DFT results

crystal & symmetry & case & method & remark & result \\
\hline
ordered W₀.₇₅Mo₀.₂₅S₂ & #44 & - & rev-vdW-DF2 & - & cell volume per atom 18 Å3/atom \\
ordered Hg₀.₅Mg₀.₅Se & #160 & - & LDA & - & cell volume per atom 27 Å3/atom \\
ordered SnZnTe₀.₇₅Se₁.₂₅ & #8 & - & HSE06 & doubtful: it includes the strain energy of another functional's geometry & formation energy -0.4 eV atom⁻¹ \\
Fe₄Ge₂IrPd & #115 & - & OFR2 & - & net magnetization 1.2 μ_B/atom \\
Co₅Fe₇NiPt & #99 & at 20 GPa & PBEsol & - & net magnetization 2.0 μ_B/atom \\
AgAlBa₂ & #160 & - & r2SCAN & - & Debye temperature Θ_D from the average sound velocity 111.5 K \\
TeS & P1 & - & vdW-DF3-opt1 & - & calculated lowest direct band-gap energy E_dir 0.703 eV \\
MoNbReSe₈W & #25 & - & HSE12 & - & calculated band-gap energy 0.0 eV \\
Pb₆SSeTe₄ & #8 & (100) plane strained biaxially by -1% & PBE0 & - & calculated band-gap energy 1.5 eV \\
ordered GeS₁.₅Se₀.₅ & #6 & - & r2SCAN+D3(BJ) & doubtful & effective mass of electrons 0.44 m_e \\
Ru3CoNiAl5 & P4mm & at 8 GPa & r2SCAN+rVV10 & - & cell volume per atom 12 Å3/atom \\
Ag₂CaLi₂Sb₂ & #166 & cell parameters taken from Li₂CaAg₂As₂ & HSE06 & - & calculated band-gap energy 0.0 eV \\